Simulation summary

We ran PBEsol ΔSCF on r²SCAN+rVV10 geometries on a surface O atom (bonded to 2 Zn, and to Hf of the adsorbate; 0.2 Å below the adsorbate-free surface's top heavy atom) beside the adsorbed product of the step O-H* + O-HfCl3* → (O)2HfCl2* + HCl (earlier: HfCl4 binds at O-H and loses Cl as HCl) on amorphous InGaZnO4 surface at a coverage of 6.9 OH per nm² (at a coverage of 0.86/nm²) (remark: its lab check passed, but had no case like this; one small patch, and a learned potential made the glass; the surface is metastable, as it has a lower form; the product may have lower forms) and found that its O 1s XPS peak position on a binding-energy scale zeroed at the adsorbate-free surface's vacuum level and calibrated with one measured line is 535.24 eV and its binding energy offset of the oxygen 1s photoemission peak from the substrate's own peak is 0.60 eV.

We ran r²SCAN+rVV10 on a surface O atom (bonded to Si, and to V of the adsorbate; 0.4 Å below the adsorbate-free surface's top heavy atom) beside the adsorbed product of the step O-H* + VO(OiPr)3 → O-VO(OiPr)2* + iPrOH on α-cristobalite SiO2(101) surface with 4.9 single silanol groups per nm² (at a coverage of 0.61/nm²) (remark: the product may have lower forms) and found that its interatomic distance between bonded O and Si atoms is 1.62 Å and its interatomic distance of the O-V bond (substrate to adsorbate) is 1.77 Å.